Simulation summary

Calculations on LiCaInF₆ (P-31c) with PBE+D3 yield a mean electron mass of 0.68 m_e.

Calculations on SnGeO4 (Pmn21) (+2% uniaxial strain along [100], other dimensions held) with DFT-PBEsol yield a mean electron mass of 0.17 m_e.

With DFT-PBEsol, we obtain for ordered SnS₁.₅Se₀.₅ (Ima2) a mean electron mass of 0.36 m_e.

With WC, we obtain for a two-dimensional (2D) nanosheet of WTe₂ (uniaxial strain of -1.5% parallel to the shortest primitive vector) (remark: doubtful) a mean electron mass of 0.45 m_e.

Calculations on SnWO₅ (Pmc2₁) with DFT-PBEsol yield a mean electron mass of 0.37 m_e.

With DFT-r2SCAN, we obtain for GaBN2 (R3m) (at 10 GPa) a mean electron mass of 0.43 m_e.

With PBE+D3(BJ), we obtain for Ga₂AlB₃N₆ (Amm2) a mean electron mass of 0.49 m_e.

Calculations on SnC7 (P-43m) with DFT-PBE yield a mean electron mass of 0.48 m_e.

Calculations on Tl₃AsSe₃ (R3m) with rSCAN yield a mean electron mass of 0.34 m_e.

With DFT-PBEsol, we obtain for cubic SrTiO₃ (at 4.5 gigapascals) a mean electron mass of 0.52 m_e. When SrTiO3 (Pm-3m) is measured, the electron mass is 1.3 m_e (density-of-states, degenerate n-type, Schottky barrier tunnelling).

With PBE+D3, we obtain for MgZn3O4 (Pm) (+4.5% shear strain between [100] and [001]) a mean electron mass of 0.21 m_e.

Calculations on La₃AgSiS₇ (P6₃) ((0001)-plane biaxial strain: -0.5%) with PBE+D3(BJ) yield a mean electron mass of 0.97 m_e.

Calculations on Cu2GaInO4 (P-3m1) with DFT-PBEsol yield a mean electron mass of 0.48 m_e.

With GLLB-SC, we obtain for Al₂O₃ (R3m) a mean electron mass of 0.42 m_e.

Calculations on a two-dimensional (2D) nanosheet of BaSb₂Te₄ (fixed PbSb₂Te₄ cell) with DFT-PBEsol yield a mean electron mass of 0.12 m_e.

Calculations on ordered SrHf₀.₅Ti₀.₅O₃ (Pmm2) ((010)-plane biaxial strain: -1.5%) with DFT-PBEsol (remark: doubtful) yield a mean electron mass of 1.11 m_e.

With DFT-r2SCAN, we obtain for LaTeCl (P4/nmm) (uniaxial ε_[110] = -3.6%, ε_⊥ = 0) a mean electron mass of 0.41 m_e.

With DFT-r2SCAN, we obtain for GaAl2BN4 (P3m1) a mean electron mass of 0.34 m_e.

With DFT (LDA), we obtain for LaLuO₃ (R-3c) (remark: doubtful) a mean electron mass of 0.66 m_e.

Calculations on CsSrI₃ (Cm) with rSCAN yield a mean electron mass of 0.35 m_e.

With DFT-PBEsol, we obtain for Si₂GeO₆ (C2) ((001)-plane biaxial strain: +1.2%) a mean electron mass of 0.53 m_e.

Calculations on Na3Ag3O2I2 (P-4m2) (+2% biaxial strain in the (001) plane) with DFT-PBEsol yield a mean electron mass of 0.23 m_e.

With vdW-DF-C09, we obtain for CrBr₃ (R-3) ((0001)-plane biaxial strain: -1.5%) (remark: doubtful) a mean electron mass of 1.65 m_e.

With DFT (LDA), we obtain for SnPSe3 (P21/c) (-2% uniaxial strain along [100]) (remark: doubtful: the k-points may have missed a band edge, or a crossing of bands) a mean electron mass of 0.58 m_e.